Calculated properties

When the neutral point defect Va_Pb (next to 1 S and 5 Se) in Pb₅SSe₃Te [I4mm] (periodic cell with 30 atoms) is calculated with HSE06, the computed largest energy gap near the Fermi level is 0.982 eV and the computed E_gap (HOMO-LUMO) is 0.000 eV.
When Bi substituting for Te (next to 3 Pb and 3 Sn) in MgPb3Sn2Te6 [P-1] (1 in 18) is calculated with PET-OMAD-S (machine-learned potential), the ΔE_sub is 1.00 eV.